formula; space group; system; functional; remark; result
bismuth monophosphide; R3m; -; DFT-PBEsol; without LO-TO splitting; highest optical phonon frequency at Γ 200 cm-1
Sb1 Te1 Th1; P4/nmm; (001) in-plane biaxial strain of +1%; DFT-r2SCAN; -; V/N 31 Å³ per atom
Pt1 S4 Ti1; P-3m1; -; optB88-vdW; -; "elastic constant C44 17.00 GPa; Voigt-Reuss-Hill Poisson ratio ν_VRH 0.233"
B2 In1 N3; -; 2D slab; DFT (LDA); -; "a 4.844 angstrom; average nearest-neighbor distance 1.550 angstrom; height difference Δz between the highest and lowest atoms 0.000 angstrom; shortest In nearest-neighbour distance 2.003 angstrom; longest In–neighbour distance in the first coordination sphere 2.003 angstrom"